SrCa<sub>2</sub>O<sub>3</sub> [Immm]
functional: r2SCAN meta-GGA
E<sub>f</sub>: -3.1 eV per atom